Simulation summary

formula	symmetry	case	theory	remark	result	measured
GaAuAg2F6	C2/m	(0 1 0) face, 8.5 Å thick layer	WC	-	computed smallest direct gap 1.681 eV	-
HfTi3Mn2	P4/mmm	-	DFT-PBEsol	-	lattice constant a 2.990 Å; lattice constant c 9.915 Å; density 8.094 g/cm³; mean distance to the nearest neighbour 2.597 Å; shortest distance between two atoms 2.499 Å	-
CsCl-type CoSi	Pm-3m	Nb substituting for Co, 25% Nb	WC	doubtful	net spin moment of the cell 0.000 μB; largest spin moment on one atom 0.000 μB	-
In3PdRh2Y3	P-62m	(10-10) face, 6.5 Å thick layer	WC	doubtful: it includes the strain energy of another functional's geometry	surface energy 1.5 J/m²	-
Sn2Pb6S7Se	Pmmm	Cu-for-Sn substitution (Cu(Sn)), 1 out of 4	DFT-r2SCAN	doubtful: the cell's symmetry or starting geometry may have kept it from a lower structure	lattice constant a 4.203 Å; lattice constant b 8.369 Å; lattice constant c 11.81 Å; mean distance from the doped site to its 6 nearest neighbours 2.755 Å; change in volume per atom -2.036 %	-
HgO	P3221	Ti substituting for Hg, 1 in 12	DFT (LDA)	doubtful: it includes the strain energy of another functional's geometry	substitution energy -6.2 eV	-
Y4AsP2Se	P2/m	S-for-Se substitution (S(Se)), 1 out of 4	DFT-PBEsol	-	substitution energy -0.4 eV	-
Mo3WRu10Cu2	Imm2	-	DFT-PBEsol	-	density of states within about 0.4 eV of the Fermi level 0.779 states/eV per atom; shear modulus (Hill average) 152.4 GPa; Young's modulus (Hill average) 392.9 GPa; highest zone-centre vibration of the computed cell 265.0 cm⁻¹; energy of mixing from W2Ru5Cu and Mo2Ru5Cu in the Amm2 structure -0.025 meV/atom; Poisson's ratio (Hill average) 0.289	-
PtVMoSe6	-	neutral Se vacancy (next to 2 Mo and 1 Pt) in a sheet, 27-atom cell	DFT-PBEsol	doubtful	work function 5.2 eV	-
ordered Cd0.5Hg0.5Te	Pm	Ga-for-Hg substitution (Ga(Hg)) (site 1 of 3), 1 out of 6	DFT-PBEsol	-	substitution energy 0.2 eV	-
1T-tin(IV) selenide	P-3m1	-	BEEF-vdW	-	computed band gap 0.7 eV	band gap 1.0 eV
CuYS2	Pnma	As-for-S substitution (As(S)) (4-fold site), 1 out of 16	DD-PBE0	doubtful	net spin moment of the cell 0.500 μB; largest spin moment on one atom 0.136 μB	-
Cu4AgCo	P4mm	(1 1 0) face, 5.5 Å thick layer	HISS	-	net moment 0.4 μB per atom	-
AlNiRuTi	F-43m	neutral Al antisite on the Ni site (Al(Ni)), cell size N_atoms = 32	mBEEF	-	density of states within about 0.4 eV of the Fermi level 0.644 states/eV per atom	-
Ni2TiSi2	P4/nmm	-	MACE-MPA-0 (machine-learned potential)	-	energy of formation -0.6 eV per atom	-
AlPd6Hf	P4/mmm	-	r2SCAN+SOC	-	density of states within about 0.4 eV of the Fermi level 0.412 states/eV per atom	-
ZnCaAsCl	-	Te-for-Cl substitution (Te(Cl)) in a sheet, 1 out of 8	DFT-r2SCAN	-	substitution energy 3.3 eV	-
Sn2PdLa	Cmcm	(1 0 0) face, 4.5 Å thick layer	HISS	-	density of states within about 0.2 eV of the Fermi level 0.453 states/eV per atom	-
CuCsF3	P4/mbm	(1 0 1) face, 11.7 Å thick layer	DFT-PBEsol	-	density of states within about 0.2 eV of the Fermi level 0.157 states/eV per atom; spin polarisation near the Fermi level -43.89 %; largest spin moment on one atom 0.527 μB	-
Ga2CuPt4La	R-3m	(11-20) face, 6.4 Å thick layer	DFT-HSE06	doubtful: it includes the strain energy of another functional's geometry	surface energy 1.3 J/m²	-
Ca3NTe	R-3m	Se-for-Te substitution (Se(Te)), 1 out of 7	rMS-RPBEl	-	density of states within about 0.4 eV of the Fermi level 0.363 states/eV per atom	-
CsSrBr3	R3c	(11-20) surface, 16.7 Å film	DFT-PBEsol	-	mean distance to the nearest neighbour 3.064 Å; distance between the film's outermost nuclei 15.11 Å; shortest distance between two atoms 2.882 Å	-
ZnLiFrPo2	I-4m2	(1 0 0) face, 9.1 Å thick layer	PET-MAD-S 1.6 (machine-learned potential)	-	surface energy 0.3 J/m²	-
ordered InAs0.25Sb0.75	I-42m	neutral Sb antisite on the As site (Sb(As)), 32-atom cell, chemical potentials of the pure elements	DFT-r2SCAN	-	defect formation energy 0.3 eV	-